DFT (r2SCAN) predicts that TaN (tantalum nitride) [P-6m2] (WC prototype, isotropic in-plane tensile strain in (0001), out-of-plane dimension relaxed) has a perpendicular strain ε_⊥ at an in-plane biaxial strain of 12% of -2.9 % and a perpendicular strain ε_⊥ at an in-plane biaxial strain of 14% of -3.2 %.

HSE06 on r²SCAN geometries predicts that an H atom (neighbours In at 2.30 Å (which has 5 O); nearest O at 2.24 and 2.29 Å) with the most spin in its sphere at interstitial H (charge 0; as H on metal; nearest metals In at 2.3 Å, In at 2.5 Å, In at 2.6 Å, Ga at 2.7 Å and In at 2.8 Å) in reduced-density amorphous InGaZnO4 (ρ = 4.75 g cm⁻³) (remark: a learned potential made the glass; the structure isn't a minimum in HSE06; this form is never the stable one in HSE06) has a ¹H isotropic hyperfine parameter a of 1178 MHz, a ¹H HFCC (smallest-magnitude principal component) of 1173 MHz, a middle eigenvalue of the ¹H hyperfine matrix (ordered by magnitude) of 1179 MHz and a ¹H HFCC (largest-magnitude principal component) of 1181 MHz.

one-shot HSE06 on r²SCAN+rVV10 orbitals and geometries gives a (11-20) slab in vacuum with 10 cation layers cleaved from bulk wurtzite AlN (space group P6_3mc) (3 H2O adsorbed on each surface per 27 Å² cell) (remark: the same calculation in r2SCAN+rVV10 missed its lab check) a surface energy per unit area (mean of both faces, relative to the crystal and free H2O at 0 K) of -2.12 J/m2 and a total-energy change on adsorption per H2O added to the pristine slab (negative if stabilizing) of -2.538 eV.

ωB97M(2)//PBE0-D3(BJ) gives the gas-phase reaction Ge(NHtBu)4 → Ge(NH2)(NHtBu)3 + Me2C=CH2 (remark: not checked against measurements) a reaction enthalpy at 298 K of 60.4 kJ mol⁻¹.

rev-vdW-DF2 gives the elementary step TiHF* → TiH* + F* at the N/Ti-terminated (100) surface of TiN (remark: this method puts whole depositions too far uphill) a reaction energy at infinite separation of the adsorbed species of 1.48 eV.

ωB97X-D3(BJ) gives gaseous Te(NMe2)2⁻ (doublet, anion of: bis(dimethylamido)tellurium) a zero-point energy correction of 4.372 eV.

PBE0-D3(BJ)//ωB97X-D3(BJ) predicts that gaseous RuF5⁻ (quintet, anion of: ruthenium pentafluoride) (remark: a ground state's spin is unsure) has a ΔE(quintet → triplet) excluding zero-point energy of 0.19 eV.

LAK ΔSCF on r²SCAN geometries gives an O atom (neighbours Zn at 2.04 Å (which has 4 O), In at 2.06 Å (4 O), In at 2.13 Å (4 O); 1.87 Å from the defect) at an O vacancy (charge +2; the missing O was bonded to 4 In; nearest metals In at 2.1 Å, In at 2.2 Å, In at 2.4 Å, In at 2.8 Å and Zn at 3.0 Å) in amorphous In-Zn oxide (In:Zn = 1:2) (remark: not checked against measurements; a learned potential made the glass; includes a lasting rearrangement of the glass; without the cell's charged background, about 0.2 eV higher per unit of positive charge) a core-electron binding energy shift ΔCEBE of O 1s from the O mean in the defect-free film of 0.48 eV.

ωB97M(2) with measured sublimation enthalpies and rev-vdW-DF2's formation energy of the solid predicts that the reaction NiCp(NO)(g) + 2 SiH3CH3(g) → NiSi2(s) + 1/3 CpH(g) + 2/3 C2H2(g) + HCN(g) + CO(g) + 10/3 H2(g) + 2 CH3(g) (remark: the same calculation in ωB97M-V missed its lab check) has a reaction enthalpy ΔH at T = 298 K of 4.13 eV.

DD-RSH-CAM predicts that ruthenium at the titanium position (Ru_Ti) in anatase titanium dioxide [I41/amd] has a minimum stable charge state of -2 e.

r²SCAN ΔSCF gives hydrogen in an interstitial position complexed with hydrogen in an interstitial position (H_i–H_i) in ZnO (zinc oxide) (charge 0, atom: Zn with 4 O at 1.94 to 2.02 Å, 2.0 Å from the defect) (remark: such values missed their lab check, which had only other elements) a binding-energy shift of the Zn 2p photoemission peak from its position in the defect-free material of 0.16 eV, a Zn 2p BE shift due to initial-state effects, relative to the perfect lattice of 0.18 eV and a final-state term of the Zn 2p CLS (referenced to the defect-free bulk) of -0.02 eV.

hybrid DFT (HSE06) predicts that Al on Si's site in alpha-quartz SiO2 [P3221] (charge +1, spin 1, about C2 symmetry, nucleus: O with 2 Si at 1.59 to 1.63 Å, 2.54 Å from the atom with the most spin, mean of 2 alike) (remark: HSE06, which gave the structure, may spread the hole too far) has a smallest-magnitude principal value of the ¹⁷O hyperfine tensor of 1.21 MHz, an intermediate-magnitude principal value of the ¹⁷O hyperfine tensor of 1.33 MHz, a largest-magnitude principal value of the ¹⁷O hyperfine tensor of -19.2 MHz and a core-polarisation term of the isotropic ¹⁷O HFCC of 5.56 MHz.

RPBE-D3//r²SCAN+rVV10 gives trimethyl(pyrrolidino)silane adsorbed on β-Si3N4(0001) with 6.0 F and 6.0 NH per nm² (coverage 0.67 per nm², intact) (remark: not checked against measurements) a ΔE_ads (negative means binding) of -0.53 eV.

r²SCAN+rVV10//rev-vdW-DF2 predicts that TiI4 adsorbate on Al-terminated γ-TiAl (110) (remark: the same calculation in rev-vdW-DF2 missed its lab check on binding energies; the energy of spin polarization is rev-vdW-DF2's; an adsorbed state has a lower form, perhaps behind a barrier; the slab's lower magnetic state isn't used) has a harmonic ΔG_ads at 200 °C, 10 Pa of 0.36 eV, a harmonic ΔG_ads at 300 °C, 10 Pa of 0.62 eV and a harmonic ΔG_ads at 400 °C, 10 Pa of 0.87 eV.

r²SCAN with HSE06 band edges gives niobium at the zirconium position (Nb_Zr) in ZrO2 (zirconia) [Pca21] (remark: such peaks were too low in GaN; this method missed its lab check on levels) an emission maximum assuming radiative hole capture by a center of charge 0 of 3.22 eV.

r²SCAN+rVV10 predicts that the reaction SiH3* → SiH2* + H* (decomposition of an adsorbed fragment; the group's H moves to a surface Si atom that is two bonds from its site) at two neighbouring top atoms (Si-SiH3 and bare Si) on otherwise H-covered 4H-SiC(0001) (0.98 nm² cell) has a Bader charge on the reacting H atom in the transition state of -0.48 e.